Simulation summary

We ran HSE06 on MgCuIn in F-43m and found that its lowest optical phonon at the zone centre (negative if imaginary) is 146.8 cm⁻¹. When Cs2GeP2 in Ibam (-3.6% biaxial strain in the (100) plane) is calculated with r2SCAN, the volume is 33.2 Å³/atom. When YRu in P63/mmc is calculated with r²SCAN+D3(BJ), the formation energy is -0.29 eV/atom. When Ga2GeS in R-3m is calculated with HSE06, the theoretical band gap is 0.00 eV. When MgScNO in P4/mmm is calculated with LDA, the theoretical band gap is 0.70 eV. We ran MS0 on Pd2Ge in P4/nmm and found that its density of states within about 0.2 eV of the Fermi level is 0.163 states/eV per atom and its energy relative to the P-62m structure is 60.17 meV/atom. When HoCo3B2 in P6/mmm is calculated with PBEsol+DMFT, the largest lasting moment of a d shell in the paramagnet is 0.121 μB, the largest instantaneous moment of a d shell is 1.417 μB and the mass enhancement of the quasiparticles is 1.305. We ran LDA on TiOs2Ge in Fm-3m and found that its lowest optical phonon at the zone centre (negative if imaginary) is 188.2 cm⁻¹.